Al(N(CH3)2)3 adsorbed on Al/Ni-terminated NiAl(110) precovered with 2.4 Me-amd per nm², 1.64 nm² cell, Me-amd: N,N'-dimethylacetamidinate by rev-vdW-DF2 -> q_ads (Bader) -0.38 e, work function change upon adsorption, ΔΦ 0.13 eV, highest harmonic vibrational frequency of the adsorbate 3041 cm^-1
CH2CH2OH adsorbed on Ir(111) precovered with 2.5 Me-amd per nm², 1.61 nm² cell, Me-amd: N,N'-dimethylacetamidinate by rev-vdW-DF2 -> q_ads (Bader) -0.19 e, work function change upon adsorption, ΔΦ -0.08 eV, highest harmonic vibrational frequency of the adsorbate 3392 cm^-1
HCHO adsorbed on Ru(0001) precovered with 5.9 CH3 per nm², 1.02 nm² cell by rev-vdW-DF2 -> q_ads (Bader) -0.66 e, work function change upon adsorption, ΔΦ 0.38 eV, highest harmonic vibrational frequency of the adsorbate 2960 cm^-1
CH3 adsorbed on Al-terminated RuAl(100) precovered with 6.5 CH3 per nm², 1.07 nm² cell by rev-vdW-DF2 (remark: the layer rearranges into a higher form than its reference, and a lower one may exist) -> q_ads (Bader) -0.73 e, work function change upon adsorption, ΔΦ 0.13 eV, highest harmonic vibrational frequency of the adsorbate 3002 cm^-1
RuCl4 adsorbed on Ru/Si-terminated CsCl-type RuSi(110) precovered with 4.1 I per nm², 0.97 nm² cell by rev-vdW-DF2 (remark: the layer rearranges into a higher form than its reference, and a lower one may exist; an adsorbed state may be short-lived) -> q_ads (Bader) -1.22 e, work function change upon adsorption, ΔΦ 0.91 eV, highest harmonic vibrational frequency of the adsorbate 325 cm^-1
N2 on Cl-precovered Mo(110) (8.9 Cl/nm²), 1.12 nm² cell by rev-vdW-DF2 -> q_ads (Bader) -0.01 e, work function change upon adsorption, ΔΦ -0.01 eV, highest harmonic vibrational frequency of the adsorbate 2349 cm^-1
Ir(PF3) adsorbed on Si-terminated IrSi(011) (axes b < a < c) precovered with 10.2 P per nm², 1.57 nm² cell by rev-vdW-DF2 -> q_ads (Bader) -0.42 e, work function change upon adsorption, ΔΦ 0.27 eV, highest harmonic vibrational frequency of the adsorbate 826 cm^-1
C2H5 adsorbed on Rh(111) already carrying 3.0 CH2CHCH2 adsorbates per square nanometre, 1.01 nm² cell by rev-vdW-DF2 -> q_ads (Bader) -0.16 e, work function change upon adsorption, ΔΦ 0.02 eV, highest harmonic vibrational frequency of the adsorbate 2987 cm^-1
C2H6 adsorbed on Si(100)-(2×1), with one NH2 and one H on each dimer, and every NH2 on the same side of the row, coverage 0.85 per nm², intact by r2SCAN+rVV10 -> adsorbate net charge from Bader analysis -0.01 e, vacuum level shift upon adsorption -0.03 eV